Computed values

## amorphous InGaZnO4 generated with a cooling rate of 270 K/ps, O atom (bonded to 2 Ga and 1 Zn; 3.23 Å from the defect) at an O vacancy holding one H (charge +1; as H on metal; the missing O was bonded to 1 In and 3 Zn; nearest metals Zn at 1.9 Å, Zn at 1.9 Å, Zn at 2.3 Å, In at 2.4 Å and Ga at 3.6 Å)
HSE06 on r²SCAN geometries results
remark: such values missed their lab check; a learned potential made the glass
quadrupole coupling C_Q of ¹⁷O: 5.75 MHz